First-principles data

α-cristobalite SiO2(101) with 4.9 single silanols per nm², etch step (*NH)SiF3 + HF(g) + H2O(g) → *NH2 + H2O(g) + SiF4(g) (HF breaking the last Si-N back bond, with H2O as the proton's relay), 1.63 nm² cell by rev-vdW-DF2//r2SCAN+rVV10 (remark: not checked against measurements) → ΔE_ads of the co-adsorbed reactant pair (negative if favorable) -1.27 eV, energy of the separated products relative to the separated reactants -0.67 eV, ΔE (separated reactants → adsorbed products) -1.29 eV, desorption energy E_des of both gas-phase products 0.62 eV